Relaxed structures from a DFT study of atomic Si adsorbed on Al/Cu-terminated η2-CuAl(001) (axes b < c < a)

They can include metastable forms and reference structures, such as a clean host or a free molecule. Learned potentials proposed many of the starting structures, and made any amorphous part.

A slab (Al60Cu55Si), relaxed in rev-vdW-DF2 with the first 80 atoms held:
116
Lattice="11.861 0 0 -5.7262 10.3872 0 0 0 27.5" pbc="T T F"
Al 3.222 1.439 6
Cu 5.719 1.651 6.026
Al -0.295 3.516 6
Cu 2.202 3.728 6.026
Al 8.048 5.594 6
Cu -1.315 5.806 6.026
Al 4.531 7.671 6
Cu 7.028 7.883 6.026
Al 1.013 9.749 6
Cu 3.511 9.961 6.026
Al 8.217 1.863 6.053
Al 4.699 3.94 6.053
Al 1.182 6.018 6.053
Al -2.335 8.095 6.053
Al 6.008 10.173 6.053
Cu 1.074 1.818 7.314
Cu 9.417 3.895 7.314
Cu 5.9 5.973 7.314
Cu 2.382 8.05 7.314
Cu -1.135 10.128 7.314
Cu 10.333 1.429 7.399
Cu 6.815 3.507 7.399
Cu 3.298 5.584 7.399
Cu -0.219 7.662 7.399
Cu -3.737 9.739 7.399
Al 5.745 1.694 8.638
Al 2.228 3.772 8.638
Al -1.29 5.849 8.638
Al 7.054 7.926 8.638
Al 3.536 10.004 8.638
Al 2.954 0.985 8.86
Al -0.563 3.063 8.86
Al 7.78 5.14 8.86
Al 4.263 7.217 8.86
Al 0.745 9.295 8.86
Al 0.163 0.276 9.083
Al 8.507 2.353 9.083
Al 4.989 4.431 9.083
Al 1.472 6.508 9.083
Al -2.046 8.586 9.083
Cu 7.436 0.541 10.321
Cu 3.919 2.618 10.321
Cu 0.401 4.696 10.321
Cu -3.116 6.773 10.321
Cu 5.227 8.851 10.321
Cu 4.834 0.152 10.406
Cu 1.317 2.229 10.406
Cu -2.201 4.307 10.406
Cu 6.143 6.384 10.406
Cu 2.625 8.462 10.406
Al 9.552 0.107 11.668
Cu 0.189 0.319 11.694
Al 2.686 0.531 11.72
Al 6.035 2.185 11.668
Cu 8.532 2.397 11.694
Al -0.832 2.608 11.72
Al 2.517 4.262 11.668
Cu 5.015 4.474 11.694
Al 7.512 4.686 11.72
Al -1 6.34 11.668
Cu 1.497 6.551 11.694
Al 3.995 6.763 11.72
Al -4.518 8.417 11.668
Cu -2.02 8.629 11.694
Al 0.477 8.841 11.72
Cu 7.404 0.486 12.982
Cu 3.886 2.564 12.982
Cu 0.369 4.641 12.982
Cu -3.148 6.718 12.982
Cu 5.195 8.796 12.982
Cu 4.802 0.097 13.067
Cu 1.284 2.175 13.067
Cu -2.233 4.252 13.067
Cu 6.111 6.33 13.067
Cu 2.593 8.407 13.067
Al 0.214 0.362 14.305
Al 8.557 2.44 14.305
Al 5.04 4.517 14.305
Al 1.523 6.595 14.305
Al -1.995 8.672 14.305
Al 5.793 1.76 14.524
Al 2.262 3.845 14.523
Al -1.24 5.915 14.519
Al 3.571 10.079 14.519
Al 7.059 7.936 14.579
Al 7.83 5.152 14.738
Al 4.249 7.267 14.738
Al 2.99 1.047 14.774
Al -0.532 3.106 14.753
Al 0.769 9.343 14.753
Cu -3.815 9.607 15.956
Cu 10.267 1.27 16.092
Cu 6.72 3.367 16.077
Cu 3.222 5.434 16.077
Cu -2.88 7.184 16.092
Cu -0.327 7.528 16.091
Cu 5.473 9.256 16.091
Cu 7.693 0.969 16.163
Cu 4.163 3.033 16.192
Cu 0.652 5.128 16.163
Al 8.925 3.073 17.109
Al 5.429 5.176 17.138
Al 1.899 7.222 17.109
Cu 7.866 5.315 17.239
Cu 4.374 7.377 17.239
Cu 3.022 1.101 17.307
Al 5.495 1.252 17.281
Cu -0.478 3.201 17.259
Al 1.961 3.339 17.281
Al -1.525 5.479 17.311
Cu 0.825 9.436 17.259
Al 3.325 9.62 17.31
Al 0.497 0.891 17.398
Al -1.669 9.175 17.399
Al 6.897 7.662 17.53
Si -3.805 9.624 18.632

A slab (Al60Cu55Si), relaxed in rev-vdW-DF2 with the first 80 atoms held:
116
Lattice="11.861 0 0 -5.7262 10.3872 0 0 0 27.5" pbc="T T F"
Al 3.222 1.439 6
Cu 5.719 1.651 6.026
Al -0.295 3.516 6
Cu 2.202 3.728 6.026
Al 8.048 5.594 6
Cu -1.315 5.806 6.026
Al 4.531 7.671 6
Cu 7.028 7.883 6.026
Al 1.013 9.749 6
Cu 3.511 9.961 6.026
Al 8.217 1.863 6.053
Al 4.699 3.94 6.053
Al 1.182 6.018 6.053
Al -2.335 8.095 6.053
Al 6.008 10.173 6.053
Cu 1.074 1.818 7.314
Cu 9.417 3.895 7.314
Cu 5.9 5.973 7.314
Cu 2.382 8.05 7.314
Cu -1.135 10.128 7.314
Cu 10.333 1.429 7.399
Cu 6.815 3.507 7.399
Cu 3.298 5.584 7.399
Cu -0.219 7.662 7.399
Cu -3.737 9.739 7.399
Al 5.745 1.694 8.638
Al 2.228 3.772 8.638
Al -1.29 5.849 8.638
Al 7.054 7.926 8.638
Al 3.536 10.004 8.638
Al 2.954 0.985 8.86
Al -0.563 3.063 8.86
Al 7.78 5.14 8.86
Al 4.263 7.217 8.86
Al 0.745 9.295 8.86
Al 0.163 0.276 9.083
Al 8.507 2.353 9.083
Al 4.989 4.431 9.083
Al 1.472 6.508 9.083
Al -2.046 8.586 9.083
Cu 7.436 0.541 10.321
Cu 3.919 2.618 10.321
Cu 0.401 4.696 10.321
Cu -3.116 6.773 10.321
Cu 5.227 8.851 10.321
Cu 4.834 0.152 10.406
Cu 1.317 2.229 10.406
Cu -2.201 4.307 10.406
Cu 6.143 6.384 10.406
Cu 2.625 8.462 10.406
Al 9.552 0.107 11.668
Cu 0.189 0.319 11.694
Al 2.686 0.531 11.72
Al 6.035 2.185 11.668
Cu 8.532 2.397 11.694
Al -0.832 2.608 11.72
Al 2.517 4.262 11.668
Cu 5.015 4.474 11.694
Al 7.512 4.686 11.72
Al -1 6.34 11.668
Cu 1.497 6.551 11.694
Al 3.995 6.763 11.72
Al -4.518 8.417 11.668
Cu -2.02 8.629 11.694
Al 0.477 8.841 11.72
Cu 7.404 0.486 12.982
Cu 3.886 2.564 12.982
Cu 0.369 4.641 12.982
Cu -3.148 6.718 12.982
Cu 5.195 8.796 12.982
Cu 4.802 0.097 13.067
Cu 1.284 2.175 13.067
Cu -2.233 4.252 13.067
Cu 6.111 6.33 13.067
Cu 2.593 8.407 13.067
Al 0.214 0.362 14.305
Al 8.557 2.44 14.305
Al 5.04 4.517 14.305
Al 1.523 6.595 14.305
Al -1.995 8.672 14.305
Al 5.808 1.76 14.516
Al -1.263 5.936 14.516
Al 7.099 7.979 14.521
Al 3.561 10.069 14.521
Al 2.25 3.809 14.558
Al 3.004 1.044 14.815
Al -0.536 3.135 14.815
Al 7.809 5.182 14.751
Al 4.294 7.27 14.758
Al 0.768 9.341 14.751
Cu 10.252 1.28 16.034
Cu -3.828 9.595 16.034
Cu 4.174 3.035 16.113
Cu 6.742 3.358 16.083
Cu 0.643 5.121 16.113
Cu 3.223 5.457 16.066
Cu -0.314 7.525 16.083
Cu 5.459 9.243 16.136
Cu 7.687 0.978 16.186
Cu -2.855 7.204 16.186
Al 8.976 3.046 17.134
Al 5.42 5.132 17.127
Al 1.877 7.224 17.127
Al -1.666 9.331 17.134
Al 0.437 0.741 17.329
Al 5.469 1.322 17.316
Cu 7.896 5.274 17.255
Al -1.482 5.428 17.316
Cu 4.349 7.363 17.277
Al 6.833 7.536 17.306
Cu 0.807 9.461 17.255
Al 3.301 9.623 17.306
Cu 2.939 1.19 17.383
Cu -0.377 3.149 17.383
Al 2.137 3.619 17.419
Si 1.266 2.144 19.104
